A neutral missing selenium atom (site 6 of 7) in triclinic Re₂W₂SSe₇ in P1, No. 1 (24-atom host supercell, chemical potentials taken from the elemental phases) was studied in HSE06 (remark: doubtful: it includes the strain energy of another functional's geometry), where its formation energy E_f equals 1.97 eV.
Within LDA, a (100)-oriented film of GaPd₂Y (thickness ≈ 7 Å, Al substituted for the outermost Ga) is found to have a work function Φ of 4.33 eV.
A (100)-oriented film of IrRu₃Hf₄ (~11 Å thick ({110} of the parent cubic lattice), outermost Ru replaced by Fe) was studied in GGA-PBEsol, where its mean NN distance equals 2.680 Å, its thickness between the outermost atoms equals 9.131 Å and its distance from a substituent to the closest unsubstituted atom of the slab equals 2.506 Å.
Within PBEsol+DMFT, KCrTe2 in R-3m is found to have a largest paramagnetic-state d-shell local moment at long times of 3.454 μB and a largest instantaneous d-shell moment m_inst of 3.641 μB.
A neutral interstitial fluorine atom in trigonal CsGeO₆I in P312, No. 149 (27-atom host supercell, chemical potentials taken from the elemental phases) was studied in SevenNet-l3i5 (machine-learned potential), where its formation energy E_f equals -0.32 eV.
orthorhombic Cu₂MgSiSe₄ in Pmn2₁, No. 31 was studied in HISS, where its computed maximum bandgap in the neighbourhood of the Fermi energy equals 2.714 eV and its computed ε(lowest unoccupied) − ε(highest occupied) equals 2.714 eV.
Within rev-vdW-DF2, a substitutional phosphorus impurity at the selenium site (site 1 of 5) in monoclinic Mo₂Nb₂S₃Se₅ in Cm, No. 8 (1 out of 15) is found to have a density of electronic states g(E) within roughly 0.4 eV on either side of the Fermi level of 0.457 states/eV per atom.
Within PET-OMAD-S (machine-learned potential), orthorhombic Ga₆AuRu₅ in Immm, No. 71 is found to have a volume of 13.7 Å³ per atom.
Within HSE06, Al substituting for Zn in LaPt4Zn in Cmmm (1 in 6) is found to have a density of electronic states g(E) within roughly 0.4 eV on either side of the Fermi level of 0.318 states/eV per atom.
Cl substituting for S (site 2 of 2) in In7GaSe6S2 in Pm (1 in 4) was studied in HSE06+D3(BJ), where its computed maximum bandgap in the neighbourhood of the Fermi energy equals 1.053 eV and its computed ε(lowest unoccupied) − ε(highest occupied) equals 0.000 eV.
Neutral molybdenum on the tungsten site in tetragonal Mo₂WNb in P4/mmm, No. 123 (32-atom host supercell, chemical potentials taken from the elemental phases) was studied in GGA-PBEsol, where its formation energy E_f equals 0.06 eV.
Within HSEsol, the (010) surface of Ba2N2F in C2/c (8.2 Å film) is found to have a computed direct gap Eg,dir of 0.683 eV.
monoclinic Sn₂Zn₂P₃Sb in C2, No. 5 was studied in HSE06, where its computed maximum bandgap in the neighbourhood of the Fermi energy equals 1.034 eV and its computed ε(lowest unoccupied) − ε(highest occupied) equals 1.034 eV.
tetragonal NbTi₄N₄ in I4/m, No. 87 was studied in r²SCAN, where its volume equals 10.7 Å³ per atom.
A neutral missing titanium atom (site 2 of 2) in orthorhombic VTi₃O₈ in Immm, No. 71 (36-atom simulation cell) was studied in HSE06 (remark: doubtful: the run may have ended in a false, metastable or unconverged electronic or spin state), where its density of electronic states g(E) within roughly 0.4 eV on either side of the Fermi level equals 0.156 states/eV per atom, its near-EF spin polarization equals -52.74 % and its max. atomic spin moment ms equals 0.112 μB.
rhombohedral BiY₂Te(112̄0) surface in R3̄m, No. 166 (10.9 Å slab) was studied in LDA (remark: doubtful: it includes the strain energy of another functional's geometry), where its surface energy σ equals 0.98 J m⁻².
tetragonal Rh₂ScSi₂ in I4/mmm, No. 139 was studied in HSE06, where its computed band gap Eg equals 0.00 eV.
Cu substituting for Pb in BaPb2C2O6F2 in R-3m (1 in 8) was studied in r2SCAN+rVV10, where its total magnetic moment per cell equals 1 μB and its max. atomic spin moment ms equals 0.664 μB.
H substituting for O in Rb3WO3F3 in R3 (1 in 9) was studied in r²SCAN, where its total magnetic moment per cell equals 1 μB.
Within HSE06, rhombohedral Sn₄Ir₃(101̄1) surface in R3̄m, No. 166 (7.1 Å slab) (remark: doubtful: it includes the strain energy of another functional's geometry) is found to have a surface energy σ of 1.08 J m⁻².
tetragonal NbTi₂Mg(110) surface in P4/mmm, No. 123 (4.7 Å slab) was studied in HSE06 (remark: doubtful: it includes the strain energy of another functional's geometry), where its surface energy σ equals 1.62 J m⁻².
Within HSE06, a neutral Rh-on-Al antisite in Ca2Rh3Al in R-3m (24-atom cell) is found to have a density of electronic states g(E) within roughly 0.4 eV on either side of the Fermi level of 0.425 states/eV per atom.
tetragonal Ni₁₀Pd₂Pt₂CoMn in I4/mmm, No. 139 was studied in GGA-PBEsol, where its volume equals 11.7 Å³ per atom.
Within OFR2, Si substituting for Al (site 1 of 3) in Ag5Al3 in R3m (1 in 12) (remark: doubtful) is found to have a density of electronic states g(E) within roughly 0.4 eV on either side of the Fermi level of 0.272 states/eV per atom.
A neutral Te vacancy (site 1 of 5) in Cd4ZnTe5 in Cm (30-atom cell, from the pure elements) was studied in vdW-DF (remark: doubtful: it includes the strain energy of another functional's geometry), where its formation energy E_f equals 1.82 eV.
tetragonal In₆Ni₄La(100) surface in I4̄2m, No. 121 (10.0 Å slab) was studied in r²SCAN, where its surface energy σ equals 1.40 J m⁻².
tetragonal Rh₃Ir in I4/mmm, No. 139 was studied in LDA (remark: doubtful: it includes the strain energy of another functional's geometry), where its formation energy from the elements equals -0.01 eV/atom.
A neutral interstitial hydrogen atom in tetragonal Al₃Cu₂Pt₃ in P4mm, No. 99 (32-atom host supercell, chemical potentials taken from the elemental phases) was studied in BEEF-vdW (remark: doubtful: it includes the strain energy of another functional's geometry), where its formation energy E_f equals 0.78 eV.
A neutral missing tellurium atom (site 3 of 6) in rhombohedral Cd₈SSeTe₆ in R3m, No. 160 (48-atom host supercell, chemical potentials taken from the elemental phases) was studied in r²SCAN, where its formation energy E_f equals 2.77 eV.
A neutral missing zinc atom (site 1 of 5) in monoclinic Zn₅CdS₅Se in Cm, No. 8 (36-atom host supercell, chemical potentials taken from the elemental phases) was studied in HSE06 (remark: doubtful: it includes the strain energy of another functional's geometry), where its formation energy E_f equals 4.93 eV.
A neutral missing fluorine atom (site 2 of 3) in monoclinic YKRb₂F₆ in P2₁/c, No. 14 (40-atom simulation cell) was studied in r2SCAN+rVV10, where its total magnetic moment per cell equals 1 μB and its max. atomic spin moment ms equals 0.039 μB.
Within optB88-vdW, a neutral interstitial hydrogen atom in rhombohedral YNa₂KI₆ in R3, No. 146 (30-atom host supercell, chemical potentials taken from the elemental phases) (remark: doubtful: it includes the strain energy of another functional's geometry) is found to have a formation energy E_f of 1.79 eV.